Calculated properties

According to transition-state theory on rev-vdW-DF2//r2SCAN+rVV10, the reaction [C4H7O2]* + Ru(tmm)(CO)3 → [C4H7O2]Ru(tmm)(CO)2* + CO (Ru(tmm)(CO)3 = tricarbonyl(trimethylenemethane)ruthenium) at a full inhibitor layer of butanoic acid (bound by nPrCOOH + OH* → C4H7O2* + H2O; 3.4 per nm²), less one molecule per cell, on amorphous SiO2 with 4.1 OH per nm² (1.45 nm² cell, gas at 10 Pa) (remark: not checked against measurements; an unconfirmed saddle; one patch of a glass that a learned potential made; the separated products may be too high; the slab has a lower form; with estimated vibrations) has a log10 of the net turnover frequency in s⁻¹ at 150 °C, neglecting competing reactions of -15.6, a log10 of the net turnover frequency in s⁻¹ at 250 °C, neglecting competing reactions of -12.9 and a log10 of the net turnover frequency in s⁻¹ at 350 °C, neglecting competing reactions of -11.1.
At the transition-state theory on ωB97M-V//r2SCAN+rVV10 level, the reaction N-H* + Mo(NtBu)2(NMe2)2 → N-Mo(NtBu)2(NMe2)* + HNMe2 (Mo(NtBu)2(NMe2)2 = bis(tert-butylimido)bis(dimethylamido)molybdenum) at a full inhibitor layer of butanal (bound by butanal → C4H8O*; 0.9 per nm²) on amorphous Si3N4 with 4.3 NH2 and 4.3 NH per nm² (1.16 nm² cell, gas at 10 Pa) (remark: not checked against measurements; crowded by its periodic images; its edge-sharing tetrahedra may be unusually reactive; one patch of a glass that a learned potential made; the slab has a lower form; with estimated vibrations) shows a log10 of the net turnover frequency in s⁻¹ at 150 °C, neglecting competing reactions of 0.0, a log10 of the net turnover frequency in s⁻¹ at 250 °C, neglecting competing reactions of -0.7 and a log10 of the net turnover frequency in s⁻¹ at 350 °C, neglecting competing reactions of -1.3.
According to transition-state theory on rev-vdW-DF2//r2SCAN+rVV10, the reaction TaCl5 → TaCl4* + Cl* on bare Ru(0001) slab (1.01 nm² surface unit cell, gas-phase pressure of 10 Pa) (remark: this method missed its lab check on sticking probabilities) has a log10 of the net turnover frequency in s⁻¹ at 150 °C, neglecting competing reactions of 4.1, a log10 of the net turnover frequency in s⁻¹ at 250 °C, neglecting competing reactions of 4.1, a log10 of the net turnover frequency in s⁻¹ at 350 °C, neglecting competing reactions of 4.0 and a log10 of the net turnover frequency in s⁻¹ at 450 °C, neglecting competing reactions of 3.9.